Computed values

* Pd3Pb2S2 in I213: r2SCAN+rVV10 net moment 0.00 μB per atom
* Tb10In3Bi3 in P-62m: r2SCAN+rVV10 (remark: 4f moments left out; the magnetic order is undecided) net moment 0.06 μB per atom
* Cu2CdSnTe2S2 in C2: HSE06 net moment 0.00 μB per atom
* Bi3SbTe2 in C2/c: rev-vdW-DF2 net moment 0.00 μB per atom
* half-Heusler NdPdBi: r²SCAN (remark: 4f moments left out) net moment 0.00 μB per atom
* La2InTe in P4/mmm: r2SCAN+rVV10 net moment 0.00 μB per atom
* Al4GeSb2Te in I-42m: HSE06+D3 net moment 0.00 μB per atom
* Ca2La2In2N in I41/amd: HSE06 net moment 0.00 μB per atom